First-principles data

rev-vdW-DF2//r2SCAN+rVV10 predicts that the reaction Al* + CF3COOH(g) → Al(CF3COO)* + H* (on O) at a top Al atom (originally bonded to 3 O) on clean (0001) facet of α-Al2O3 (1.37 nm² surface cell) (remark: not checked against measurements) has a reaction energy ΔE for taking up the ligand of -2.33 eV.
r2SCAN+rVV10 gives a T-phase (P42/nmc) ZrO2 (001) film with 4 layers of metal ions and vacuum on both sides (indexed with a = 3.6 Å, b = 3.6 Å, c = 5.2 Å, coverage of 2 H2O per 26 Å² on each surface) (remark: not checked against measurements; the film left that phase as it relaxed, and what it became depends on the search) a surface excess stress per side of the slab, parallel to the 5.08 Å cell axis (negative if compressive) of -4.22 N/m, an excess stress per surface transverse to the 5.08 Å cell edge (positive values tensile) of -2.18 N/m and a magnitude of the excess stress σxy per face (x along the 5.08 Å cell edge) of 0.01 N/m.
r2SCAN gives Si substituting for Co at the coincidence interface of B20 CoSi(001) with bcc Ta(110) (one antisite atom per 1.15 nm², matched at 6:15 surface cells, rotated by 1°, Ta strained by 2.7% and -3.2%) (remark: not checked against measurements; an idealized interface, with no sites tried inside the Ta; the host has moments that may be an artifact; the interface was relaxed in a higher electronic state; the conductor would break within itself first) a surface segregation energy E_seg^surf relative to the antisite in bulk CoSi, antisite on the CoSi fracture surface (negative if bound) of -2.49 eV.
PBE0-D3(BJ)//ωB97X-D3(BJ) predicts that the electron-induced heterolytic cleavage TiH3 → TiH2⁺ + H⁻ with isomerization of the cation in the gas phase (remark: not checked against measurements) has an Eth (thermochemical, 0 K) of 8.68 eV.
RPBE//rev-vdW-DF2 gives H atom adsorbed on Mo(110) at an O precoverage of 9.1 nm⁻² (surface cell area 1.75 nm²) (remark: the same calculation in rev-vdW-DF2 missed its lab check on clean surfaces; the clean surface's cell may differ in width) a change in adsorption energy relative to the clean surface (positive = weaker binding) of 0.18 eV.
RPBE on r2SCAN+rVV10 geometries gives one W atom on free-standing monolayer 1T-SnS2 with two S vacancies, one in each face and as close as they can be (remark: the same calculation in r2SCAN+rVV10 missed its lab check; a lower state that displaces an atom of the sheet isn't counted) an Eb at the lowest-energy site, relative to the free atom (positive = bound) of 5.98 eV and an energy at the most stable site relative to an adatom on the pristine sheet of -0.78 eV.
r2SCAN on r2SCAN+rVV10 geometries gives an F atom (bonded to Si of the surface) of adsorbed atomic F on adsorbate-free CoSi2(111) cut to expose an intact Si-Co-Si sandwich layer (0.91 nm⁻² coverage) an initial-state Bader charge of F (no core hole) of -0.85 e, an atoms-in-molecules (AIM) charge on F with the core vacancy present and its charge counted of -0.08 e and an extra electrons in the adsorbate's Bader volumes with the core hole relative to the ground state (overestimate of charge transfer) of 0.23.
harmonic transition-state theory on optB88-vdW//rev-vdW-DF2 gives splitting of CH2CO* into co-products CH2* and CO* on the (211) face of iridium (remark: the same calculation in rev-vdW-DF2 missed its lab check on barriers; the saddle is mainly another motion than the bond's breaking) a 200 °C forward rate constant, log10(k/s⁻¹) of 12.1, a 300 °C forward rate constant, log10(k/s⁻¹) of 12.2, a 400 °C forward rate constant, log10(k/s⁻¹) of 12.2, a common logarithm of the rate constant of the back reaction in s⁻¹ per site, at 300 °C and unit coverages of 0.3 and a log10 γ at 300 °C, γ = reaction probability per gas-surface collision of 0.0.
r2SCAN with HSE06 band edges gives a Se atom occupying a Si lattice site in β-MoSi2 (using elemental reference phases for the atomic chemical potentials) (remark: an unsure finite-size correction; not checked against measurements) a defect formation energy with EF halfway between the VBM and CBM of 3.29 eV and a most stable charge state with the Fermi level at midgap of 1 e.
r2SCAN gives an O atom (of a hydroxyl; neighbours Ga at 1.89 Å (which has 4 O), In at 2.22 Å (6 O); H at 0.966 Å; 0.97 Å from the defect) at interstitial H (charge +1; as a hydroxyl; nearest metals Ga at 2.5 Å, In at 2.7 Å, In at 3.0 Å, In at 3.3 Å and Zn at 3.5 Å) in amorphous In-Ga-Zn-O (In:Ga:Zn = 2:1:1) (remark: such values missed their lab check; a learned potential made the glass; the sign means little, as η is near 1) a ¹⁷O quadrupole coupling constant (C_Q) of -6.26 MHz and an electric field gradient asymmetry parameter of 0.98.
r2SCAN predicts that an O atom (bonded to 4 Zn; 3.01 Å from the defect) at an O vacancy (charge 0; the missing O was bonded to 2 Ga and 1 Zn; nearest metals Ga at 1.4 Å, Ga at 1.6 Å, Zn at 1.7 Å, Zn at 3.3 Å and Zn at 3.4 Å) in amorphous ternary oxide containing gallium and zinc in a mole ratio of 1 to 5 (remark: not checked against measurements; a learned potential made the glass; with the core hole its sign may differ) has an O 1s binding energy shift in the initial-state approximation, relative to the O mean in the pristine film of 0.17 eV and an initial-state chemical shift of the O 1s XPS binding energy from the same atom's defect-free value of 0.07 eV.
r2SCAN gives an O atom (neighbours Ga at 1.81 Å (which has 4 O), Ga at 1.94 Å (5 O), In at 2.07 Å (5 O)) in non-crystalline InGaZnO4 (melt-quench model no. 6, without defects) (remark: not checked against measurements; a learned potential made the glass) an O 1s binding energy shift in the initial-state approximation, relative to the O mean in the pristine film of 0.12 eV.
HSE06 on r2SCAN geometries predicts that an O atom (bonded to 1 In and 2 Ga; 2.74 Å from the defect) at an O vacancy (charge 0; the missing O was bonded to 3 Ga; nearest metals Ga at 1.4 Å, Ga at 1.5 Å, Ga at 2.3 Å, Ga at 2.7 Å and Ga at 3.4 Å) in amorphous In-Ga oxide (In:Ga = 1:5) (remark: such values missed their lab check; a learned potential made the glass; includes a lasting rearrangement of the glass) has a ¹⁷O quadrupole coupling constant (C_Q) of 5.57 MHz.
PBEsol predicts that BiReO4 (#63) (after r2SCAN structural relaxation, unit cell with a < c < b) has a specific Sharvin conductance, (111) plane of 0.439 ×10¹⁵ S/m².
r2SCAN-D4//PBE0-D3(BJ) gives the gas-phase reaction Zr(OiPr)4 → Zr(OiPr)3 + OiPr (remark: not checked against measurements) a bond dissociation enthalpy (BDE) at 298 K of 455.3 kJ/mol.
HSE06 on r2SCAN+rVV10 geometries predicts that a substrate-free HfO2 film 6 cation layers thick, cut parallel to the (100) plane of the antipolar Pbca crystal (indexed with a = 10.0 Å, b = 5.2 Å, c = 5.0 Å, coverage of 1 HCl per 26 Å² on each surface) (remark: not checked against measurements; sensitive to the arrangement of H; the k-mesh can miss a band edge) has an ionisation energy I (mean of top and bottom faces) of 8.86 eV, an average electron affinity (EA) of the top and bottom surfaces of 3.28 eV and a computed energy gap (counting any surface states) of 5.58 eV.
r2SCAN+rVV10 predicts that atomic Cl adsorbed on Ge(100)-(2×1), with one H on each dimer atom (adsorbate density 0.78 nm^-2) (remark: a self-trapped state could be lower; the gap nearly closes, so it's sensitive to the cell and method) has an E_def(surface) of 0.38 eV, an interaction term of the adsorption energy, with adsorbate and surface in their deformed geometries of -2.14 eV, a ΔEc,nl on adsorption (nonlocal dispersion term) of -0.14 eV, a zero-point energy change upon adsorption (ΔZPE) of 0.02 eV and a highest normal-mode wavenumber of the adsorbate in the harmonic approximation of 196 1/cm.
r2SCAN+rVV10 gives near-interface regular In–O bond, a-Al2O3 on a-In3GaZn2O8 (1.7 Å into the amorphous In3GaZn2O8 from interface 1, total charge 0, reaction: among the atoms of In-O + HF, a step that breaks In-O, Zn-O, O-Al and O-H and forms Ga-F, In-O, In-O and O-H) (remark: one path at one site in one model; a more direct path may be much lower; not checked against measurements) an activation energy of the forward reaction of 0.74 eV and an activation energy of the reverse reaction of 1.64 eV.
optB88-vdW//rev-vdW-DF2 predicts that the decomposition SiCl4* → SiCl3* + Cl* over Si-terminated IrSi(011), indexed with b < a < c (remark: the same calculation in rev-vdW-DF2 missed its lab check) has an Ea from the adsorbed reactant of 0.88 eV and a transition-state energy referenced to the vapor-phase reactant of 0.33 eV.
r2SCAN gives the Σ3 (111)[1-10] symmetric tilt grain boundary in CsCl-type NiAl a largest interstitial void radius, measured to the nearest nucleus of 1.94 Å.
ωB97M-V//ωB97X-D3(BJ) gives the gas-phase dissociative electron attachment e⁻ + tBu-amd → CH3CNC(CH3)3 + NtBu⁻ (parent molecule: the neutral radical of the N,N'-di-tert-butylacetamidinato ligand) (remark: not checked against measurements) an Eth (thermochemical, 0 K) of 2.88 eV.
r2SCAN-D4//ωB97X-D3(BJ) predicts that the gas-phase dissociative ionization e⁻ + Bi(OMe)3 → Bi(OMe)2⁺ + OCH3 + 2 e⁻ (remark: not checked against measurements) has an Eth (thermochemical, 0 K) of 9.70 eV.
RPBE//rev-vdW-DF2 predicts that HI adsorbed on Al/Rh-terminated RhAl(110) (remark: the same calculation in rev-vdW-DF2 missed its lab check; some starts fell apart, so it may be short-lived) has an adsorption energy, with more negative values meaning stronger binding of -0.14 eV.
r2SCAN+rVV10 gives Pd adatom on a free-standing GaS monolayer containing a single top-layer S vacancy (deposited from above, final relaxed position, 63 atoms in the periodic sheet) a highest occupied eigenvalue aligned to the electrostatic vacuum potential on the atom's side of -6.21 eV and a LUMO energy relative to the vacuum level on the atom's side of -3.60 eV.